Simulation summary

According to DFT-PBEsol, tetragonal Ga2Te5 (gallium telluride) (space group I4/m) (+1% [100] uniaxial strain) (remark: doubtful) has an average electron effective mass of 0.15 m0.

At the AM05+U level, cubic ordered Sr0.75Ca0.25O (space group Pm-3m) shows an average electron effective mass of 0.53 m0.

At the DFT-PBEsol level, tetragonal K2InH5 (potassium indium hydride) (space group P4/mmm) shows an average electron effective mass of 0.40 m0.

At the TASK level, monoclinic Al2Te2S3 (space group C2/m) (cell parameters taken from Ga2Te2S3) (remark: doubtful) shows an average electron effective mass of 0.72 m0.

According to DFT-PBEsol, NaSbO3 (space group Cmcm) has an average electron effective mass of 0.48 m0.

According to DFT-PBEsol, Pb3NiO4 (space group R-3c) (remark: doubtful) has an average electron effective mass of 1.22 m0.

At the LDA (VWN) level, SnClI (space group Pnma) shows an average electron effective mass of 0.43 m0.

According to DFT-PBEsol, B1 AlN has an average electron effective mass of 0.39 m0.

At the vdW-DF-C09 level, Cs8SeSTe2 (space group P2/m) shows an average electron effective mass of 0.34 m0.

According to r2SCAN+D3(BJ), monoclinic C7H13ClN2O5 (space group P21/c) (+2.4% shear deformation between [001] and [010]) has an average electron effective mass of 3.70 m0.

According to DFT-PBEsol, tetragonal MgLi2SiTe4 (space group I-42m) has an average electron effective mass of 0.34 m0.

At the DFT-r2SCAN level, K2LiAg3V2O8 (space group P-4) (+1% biaxial strain in the (001) plane) shows an average electron effective mass of 1.00 m0.

At the DFT-PBEsol level, tetragonal NaAgTlAlS4 (space group I-4) (cell parameters taken from CuAgTlAlS4) shows an average electron effective mass of 0.26 m0.

According to DFT-r2SCAN, triclinic GaAlSTeSe (space group P1) has an average electron effective mass of 0.33 m0.

According to EV93, monoclinic Na3Mn2BiO6 (sodium manganese bismuth oxide) (space group C2) (+2.25% (001) biaxial strain) has an average electron effective mass of 1.70 m0.

According to DFT-r2SCAN, orthorhombic Cs4Ca2Cl4IBr3 (space group Amm2) (+0.5% [010] uniaxial strain) has an average electron effective mass of 0.38 m0.